Calculated properties

r2SCAN gives a Ga atom (bonded to 4 O at 1.83 to 1.93 Å) in amorphous InGaZnO4 of low density (5.24 g/cm³) (defect-free, quenched sample 8) (remark: such values missed their lab check; a learned potential made the glass) a gallium-71 quadrupolar coupling C_Q of -11.2 MHz and a η (EFG) of 0.73. harmonic transition-state theory on RPBE//rev-vdW-DF2 predicts that the step in which adsorbed CHCHCHCHCHO and adsorbed O react to give adsorbed CHCHCHCHCO and adsorbed OH on Rh(111) (remark: a lower path, on which other bonds change too, may exist) has a 200 °C forward rate constant per site at unit coverages, log10(k/s⁻¹) of -3.2, a 300 °C forward rate constant per site at unit coverages, log10(k/s⁻¹) of -0.3, a 400 °C forward rate constant per site at unit coverages, log10(k/s⁻¹) of 1.8 and a log10 of the reverse rate constant in s⁻¹ at 300 °C, per site at unit coverages of -2.4. scalar-relativistic LDA predicts that an isolated pair of neutral N and La atoms (lowest electronic state found, head-on collision, by centre-of-mass energy) (remark: not checked against measurements) has a closest-approach distance at 1 eV of 1.330 Å, a closest-approach distance at 3 eV of 1.299 Å, a closest-approach distance at 10 eV of 1.220 Å, a closest-approach distance at 30 eV of 1.092 Å, a closest-approach distance at 100 eV of 0.894 Å and a closest-approach distance at 300 eV of 0.672 Å. HSE06 predicts that interstitial F in alpha-quartz SiO2 (P3221) (charge 0, spin 1/2, about C1 symmetry, nucleus: Si with 4 O at 1.59 to 1.62 Å, 3.63 Å from the atom with the most spin) (remark: the isotropic part lacks core polarization) has an eigenvalue of A(²⁹Si) closest to zero of -5.91 MHz, a ²⁹Si A-tensor principal component of second-largest magnitude of -6.29 MHz and a ²⁹Si A-tensor eigenvalue of greatest magnitude of -10.7 MHz.